r²SCAN+U+rVV10 run on Tl3CoCl6 [Cmc21] finished: sizes of spin moments (with spin-orbit coupling, Co) = 2.60 μB, net spin moment (with spin-orbit coupling) = 3.96 μB per formula unit